Computed values

monoclinic hafnium oxide [P21/c, #14], tin substitutional on hafnium complexed with a tantalum substitutional on hafnium, total magnetic moment 0 μB for q = +1 and 1 μB for q = 0, metastable configuration at q = 0 by DD-r2SCAN + one-dimensional multiphonon theory with HSE06 coupling (remark: one charge is never the lowest (negative U); from an extrapolated curve; near or past the s-wave limit, so it only shows fast capture; such values missed their lab check badly, and real capture can be far faster) -> direct MPE electron capture cross section at 300 K (initial charge +1) 1.1e-14 cm²
β-Si3N4 [P63/m], P on Si's site next to a vacancy of N, on the N site with 3 Si neighbours at a mean 1.74 Å, net spin 1 μB at charge +1 and 0 μB at charge 0 by DD-r2SCAN + one-dimensional multiphonon theory with HSE06 coupling (remark: one charge is never the lowest (negative U); such values missed their lab check badly, and real capture can be far faster) -> direct multiphonon-emission cross section for valence-band hole capture at 300 K, q = 0 5.6e-18 cm²
wurtzite GaN [P63mc], In on Ga's site next to Zn on Ga's site, net spin 1 μB at charge 0 and 0 μB at charge -1 by DD-r2SCAN + one-dimensional multiphonon theory with HSE06 coupling (remark: from an extrapolated curve; near or past the s-wave limit, so it only shows fast capture; such values missed their lab check badly, and real capture can be far faster) -> direct multiphonon-emission cross section for valence-band hole capture at 300 K, q = -1 1.4e-14 cm²
monoclinic zirconia, antimony substitutional on zirconium, total spin moment of 1 μB in the 0 charge state and 0 μB in the -1 charge state by r2SCAN + one-dimensional multiphonon theory with HSE06 coupling (remark: one charge is never the lowest (negative U); such values missed their lab check badly, and real capture can be far faster) -> direct MPE electron capture cross section at 300 K (initial charge 0) 5.7e-17 cm²
α-Al2O3 [R-3c], Mg on Al's site next to interstitial H, net spin 1 μB at charge -1 and 0 μB at charge -2, in a metastable form at charge -1 by HSE06 + one-dimensional multiphonon theory (remark: one charge is never the lowest (negative U); the pair isn't bound at some charges; from an extrapolated curve; other routes probably dominate; depends on where the coupling is taken; such values missed their lab check badly, and real capture can be far faster) -> direct multiphonon-emission cross section for valence-band hole capture at 300 K, q = -2 2.9e-22 cm², direct multiphonon-emission cross section for valence-band hole capture at 150 K, q = -2 1.3e-22 cm², direct multiphonon-emission cross section for valence-band hole capture at 450 K, q = -2 1.6e-21 cm², nonradiative hole capture coefficient at 300 K, direct multiphonon emission, for a centre initially in charge state -2 2.3e-15 cm³/s, Ea(σp) near 300 K, q = -2 before capture 0.08 eV